vdW-DF-cx predicts that rhombohedral PtN2O2 (space group R-3m, #166) has a lowest optical phonon frequency at Γ (imaginary shown as negative) of 49.28 cm^-1.
SevenNet-l3i5 (machine-learned potential) gives orthorhombic Ir3Cu2Zn3 (space group Immm, #71) a mean atomic volume of 13.5 Å³/atom.
HSE06 gives rhombohedral Ba3NiO4 (space group R-3c, #167) (+1% (0001) biaxial strain, out-of-plane dimension fixed) a calculated E_gap of 3.46 eV.
HSE06 predicts that orthorhombic Ta4IrMg3 (space group Pmmm, #47) (same cell size and shape as Ta4IrZn3) has a density of states within about 0.2 eV of the Fermi energy of 0.383 states/eV per atom.
HSE06 gives monoclinic Ir2NiCu2Al5 (space group Cm, #8) (+3% (010) biaxial strain, out-of-plane dimension fixed) a calculated E_gap of 0.00 eV.
PBEsol gives orthorhombic Sr2Cu3O5 (space group Immm, #71) a density of states within about 0.2 eV of the Fermi energy of 0.498 states/eV per atom.
r2SCAN gives tetragonal FeRh2Al3 (space group P4/mmm, #123) (remark: doubtful: the average over energy may be far from the value at the Fermi level itself, and can even change the other way) a density of states within about 0.2 eV of the Fermi energy of 0.359 states/eV per atom.
PBEsol predicts that orthorhombic CaYAu2Ga4 (space group Amm2, #38) has a mean atomic volume of 18.8 Å³/atom.
PBEsol gives orthorhombic SrGeSe2 (space group Pmc2_1, #26) (same cell size and shape as SrSnSe2) an electron effective mass m* of 0.36 m_e.
r2SCAN+rVV10+SOC predicts that orthorhombic Mo2IrAg2Pt3 (space group Pmm2, #25) (-2% [001] uniaxial strain) has a density of states within about 0.2 eV of the Fermi energy of 0.854 states/eV per atom.
r2SCAN+D3(BJ) gives hexagonal Ga4Se3S (space group P6_3mc, #186) (external pressure of 4.5 GPa) a harmonic mean of the directional hole effective masses of 0.290 m_e.
PBEsol predicts that rhombohedral Ag2O (space group R-3m, #166) has a calculated E_gap of 0.00 eV. When Ag2O (Pn-3m) is measured, the band gap is 1.46 eV (p-type).
PBEsol+DMFT gives rhombohedral MnIr3O8 (space group R-3m, #166) a calculated E_gap of 0.00 eV.
r2SCAN gives tetragonal KCuIn2Se4 (space group I-42m, #121) a ρ of 4.559 g/cm³, a mean nearest-neighbour distance of 2.577 Å, an a-axis lattice constant of 6.127 Å, a c lattice constant of 12.58 Å and a mean K-site bond distance (CN = 4) of 3.031 Å.
B3PW91 predicts that stillwellite-type PbBPO5 (+2.4% (10-10) biaxial strain, out-of-plane dimension fixed) has a calculated direct band gap of 6.174 eV and a median of the energy distribution of optical transitions of 11.96 eV.
r2SCAN gives monoclinic C16H24Br4CuN2 (space group C2, #5) (same cell size and shape as C16H24Cl4CuN2) a magnetization M of 0.02 μ_B/atom.